DFT results

[transition-state theory on optB88-vdW//r2SCAN+rVV10] a-SiO2 (4.1 OH/nm²), reaction [C2H2N3]* + MoCl5 → Cl* + [C2H2N3]MoCl4 at a full inhibitor layer of 1,2,4-triazole (bound by triazole + OH* → C2H2N3* + H2O; 3.4 per nm²), 1.45 nm² slab cell, gas phase at 10 Pa (remark: not checked against measurements; one patch of a glass that a learned potential made; the slab has a lower form; with estimated vibrations): Arrhenius activation energy for reaction from the adsorbed state (400 °C) = 1.25 eV, common logarithm of the forward reaction rate coefficient (per second, from the adsorbed state) at 400 °C = 3.8, log10 of the reverse rate constant in s⁻¹ at 400 °C = 10.4, log10[k_des(product) (s⁻¹)] at 400 °C = 12.1, log10 of the reaction probability at 400 °C = -3.6